[GGA-PBEsol] LiAg₂Sb (P6₃/mmc): volume = 19.5 Å³/atom
[CHGNet 0.3.0 (machine-learned potential)] In3AlN4 (Pm) (remark: without LO-TO splitting): highest zone-center phonon = 602 cm-1
[DFT-LDA] Sn₂LiI₅ (C2) (remark: doubtful: it includes the strain energy of another functional's geometry): formation energy = -0.97 eV/atom
[PET-OMat-S (machine-learned potential)] PtCu₂ (Fd3̄m): formation energy = -0.05 eV/atom
[r²SCAN] BiInS₂ (R3m): calculated smallest direct gap = 1.049 eV
[r2SCAN+SOC] ZrAlZn (I4mm): density of states within about 0.2 eV of the Fermi level = 0.527 states/eV per atom, mean Fermi velocity = 5.051 10⁵ m/s
[PET-OMAD-S (machine-learned potential)] AlBa₃O (Pm3̄m): shear modulus (Hill average) = 20.07 GPa, Young's modulus (Hill average) = 50.35 GPa, elastic constant C11 = 62.30 GPa, elastic constant C12 = 20.13 GPa, elastic constant C44 = 19.41 GPa, Poisson's ratio (Hill average) = 0.255
[r2SCAN+D3(BJ)] ZrVI6 (P-31m), at 8 GPa (remark: not the ground state): largest spin moment on one atom = 2.531 μB
[GGA-PBEsol] Sr3Ag2Mg2P4 (P-3m1): volume = 22.7 Å³/atom
[GGA-PBEsol] Rb₄PI (R3̄m): formation energy = -0.65 eV/atom
[r²SCAN] Sn₂Au₂Ni (P6̄m2): lowest optical phonon at the zone centre (negative if imaginary) = 24.80 cm⁻¹
[HSE] SnGeSeTe (P2₁/m) (remark: doubtful: the step to a band edge, which was taken from another method's bands, may not hold here): calculated smallest direct gap = 0.870 eV
[r²SCAN] NiLaSi₂ (R3m): resistivity times mean free path, ρλ (in the basal plane) = 16.91 10⁻¹⁶ Ω m², resistivity times mean free path, ρλ (along c) = 20.88 10⁻¹⁶ Ω m²
[GGA-PBEsol] SnSi₁₃ (R3m), on the lattice of GeSi13: density of states within about 0.4 eV of the Fermi level = 0.093 states/eV per atom
[HSE] Zn₂ZrHf (P4mm): density of states within about 0.2 eV of the Fermi level = 0.582 states/eV per atom, mean Fermi velocity = 4.139 10⁵ m/s
[GGA-PBEsol] Pd₈CuCo (Cmmm) (remark: without LO-TO splitting): highest zone-center phonon = 238 cm-1
[r2SCAN+D3(BJ)] ScSbSe₃ (P2₁/m), +1% uniaxial strain along [100]: longest distance from Sc to its first shell of neighbours = 2.822 Å, mean transverse strain = -0.288 %
[r2SCAN+rVV10] Pd₄Sr₄SbAs₃ (Imm2): volume = 24.3 Å³/atom
[r²SCAN] Ta6Ge2P (P-62m): density of states within about 0.2 eV of the Fermi level = 0.809 states/eV per atom
[optB86b-vdW] CrVB₂ (Amm2), at 5 GPa: calculated band gap = 0.00 eV
[WC] Cu₅Au₃ (Cmmm), at 3 GPa: density of states within about 0.2 eV of the Fermi level = 0.293 states/eV per atom
[r²SCAN] GaAlIn₄P₂As₄ (Cm): volume = 25.6 Å³/atom
[GGA-PBEsol] Zn₃CdMgS₅ (R3m): elastic constant C13 = 45.43 GPa, elastic constant C33 = 126.8 GPa, elastic constant C44 = 20.69 GPa, Poisson's ratio (Hill average) = 0.337, longitudinal speed of sound in a polycrystal = 5.124 km/s, transverse speed of sound in a polycrystal = 2.543 km/s
[r²SCAN] Ti₃Ta₂HfN₆ (P6̄m2): resistivity from phonons at 300 K (in the basal plane) = 100.6 μΩ cm, electron-phonon coupling constant λ = 0.644, electrons' mean free path at 300 K = 3.211 nm